DFT results

| Crystal | Method | Remark | Result |
|---|---|---|---|
| amorphous ZrO2 | HSE06 hybrid DFT | a learned potential made the glass | calculated tail-to-tail band gap 5.21 eV |
| amorphous Mg0.44Al0.29Si0.27O1.42 | r2SCAN meta-GGA | a learned potential made the glass | calculated E_gap (incl. tail states) 4.162 eV |
| amorphous Si0.44Al0.33La0.23O1.72 | HSE06 hybrid DFT | a learned potential made the glass | calculated E_gap (incl. tail states) 5.626 eV |
| amorphous Al0.47Sc0.3Si0.23O1.61 | HSE06 hybrid DFT | a learned potential made the glass | calculated E_gap (incl. tail states) 5.448 eV |
| amorphous silicon aluminum oxynitride (Si0.69Al0.31O1.208N0.425) | HSE06 hybrid DFT | a learned potential made the glass | calculated E_gap (incl. tail states) 4.771 eV |
| amorphous O-La-Al (20 at.% La and 20 at.% Al, balance O) | HSE06 hybrid DFT | a learned potential made the glass | calculated tail-to-tail band gap 5.27 eV |
| amorphous silicon yttrium oxynitride (Si0.6Y0.4O0.938N0.575) | HSE06 hybrid DFT | a learned potential made the glass | calculated E_gap (incl. tail states) 4.362 eV |
| amorphous silicon scandium oxynitride (Si0.79Sc0.21O1.402N0.329) | r2SCAN meta-GGA | a learned potential made the glass | calculated E_gap (incl. tail states) 3.521 eV |
| amorphous La0.56Si0.35Ti0.09O1.72 | HSE06 hybrid DFT | a learned potential made the glass | calculated E_gap (incl. tail states) 5.085 eV |
| amorphous silicon yttrium aluminum oxynitride (Si0.55Y0.31Al0.14O1.06N0.476) | HSE06 hybrid DFT | a learned potential made the glass | calculated E_gap (incl. tail states) 4.536 eV |
| amorphous Si0.58Al0.23Sc0.19O1.79 | HSE06 hybrid DFT | a learned potential made the glass | calculated E_gap (incl. tail states) 5.491 eV |
| amorphous O-Ti (33.3 at.% Ti, balance O) | HSE06 hybrid DFT | a learned potential made the glass | calculated tail-to-tail band gap 4.24 eV |